Calculated properties

With rev-vdW-DF2, we obtain for an ordered monolayer of the thiol C4H10S (R-SH → RS* + ½ H2, R = butyl) on bare Co(0001) (5.44 molecules per nm², 2 per cell) (remark: not checked against measurements; uncertain by about 0.2 μB) a change in the ferromagnetic slab's spin magnetic moment on monolayer formation of -0.4 μB per molecule.